{"formula": "Pt2 S1 Se2 Te1", "case": "2D slab", "xc": "RPBE", "remark": "doubtful: it includes the strain energy of another functional's geometry", "energy of mixing from PtSSe and PtTeSe as such sheets [meV/atom]": -8.027}